Computed values

With PBEsol ΔSCF on r²SCAN+rVV10 geometries, we obtain for a surface Mo atom (bonded to 10 Mo, and to 2 C of the adsorbate; 0.1 Å above the adsorbate-free surface's top heavy atom; one of 2 alike) beside intact adsorbed C2H2 on clean Mo(110) (adsorbed at an areal density of 0.89/nm²) a Mo 3d5/2 binding energy (referenced to the Fermi level, calibrated to one measured line) of 227.85 eV and a XPS chemical shift of Mo 3d5/2 from the substrate component of -0.05 eV.